crystal; space group; case; method; remark; result
RbBS3; P21/c; -; vdW-DF2; -; "calculated widest gap near the Fermi level 2.357 eV; calculated gap between filled and empty levels 2.357 eV"
Ca4IrO6; R-3c; S_O, substituted fraction x = 1/24; GGA-PBEsol; -; substitution energy 2.7 eV
Ti2PBi; P63/mmc; -; r²SCAN; -; density of states within about 0.4 eV of the Fermi level 0.506 states/eV per atom
Y3Sc2InN6; Cm; -; r²SCAN+D3(BJ); -; "calculated widest gap near the Fermi level 1.004 eV; calculated gap between filled and empty levels 1.004 eV"
Mg3Cd2Zn3O8; Cm; N_O (site 4 of 8), substituted fraction x = 1/16; HSE; doubtful: it includes the strain energy of another functional's geometry; substitution energy 5.8 eV
LaCo4Al; P-6m2; Sr substituting for La, 1 in 6; HSE; doubtful: the cell isn't fully relaxed; "density of states within about 0.4 eV of the Fermi level 0.414 states/eV per atom; spin polarisation near the Fermi level -7.51 %; net spin moment of the cell 41.13 μB; largest spin moment on one atom 2.028 μB"
SnGe2; Imma; (001) surface, 12.0 Å film, hydrogen-capped; optB88-vdW; doubtful: it includes the strain energy of another functional's geometry; surface energy relative to the bulk and H2 molecules 0.750 J/m²
Ag2Cr3TaS8; P2/m; -; HSE; not the ground state; "calculated widest gap near the Fermi level 1.083 eV; calculated gap between filled and empty levels 1.083 eV; largest spin moment on one atom 3.045 μB"
Sr2SnGe2; P4/mbm; neutral Ge_Sn, vs. pure elements, 30 atoms/cell; BEEF-vdW; doubtful: it includes the strain energy of another functional's geometry; defect formation energy 0.4 eV
MgRhIn2; Cmcm; (001) surface, 4.2 Å thick film; HSE; -; calculated band gap 0.0 eV
ordered Ba0.75Sr0.25; Cmcm; neutral V_Ba (next to 4 Ba and 4 Sr), 32-atom simulation cell; optB88-vdW; -; density of states within about 0.4 eV of the Fermi level 1.475 states/eV per atom
WO3; P-421m; Ir_W, substituted fraction x = 1/8; r²SCAN; -; substitution energy 7.8 eV
A15 Cr3Ir; -; In_Ir, substituted fraction x = 1/8; rMS-RPBEl; -; density of states within about 0.4 eV of the Fermi level 1.224 states/eV per atom
Ga8N3P3Sb2; Cm; Fe_Ga (site 3 of 8), x_Fe = 6.25%; r²SCAN+rVV10; -; "density of states within about 0.4 eV of the Fermi level 0.095 states/eV per atom; spin polarisation near the Fermi level -12.17 %; net spin moment of the cell 3.931 μB; largest spin moment on one atom 3.231 μB"
Cu7Al6; R-3m; -; PET-OMat-S (machine-learned potential); -; "shear modulus (Hill average) 29.42 GPa; Young's modulus (Hill average) 81.27 GPa; elastic constant C11 164.1 GPa; elastic constant C12 91.17 GPa; elastic constant C13 73.85 GPa; elastic constant C33 223.2 GPa"
GeSi11; C222; neutral Li interstitial, 24-atom cell; vdW-DF-cx; -; "calculated widest gap near the Fermi level 0.506 eV; calculated gap between filled and empty levels 0.000 eV"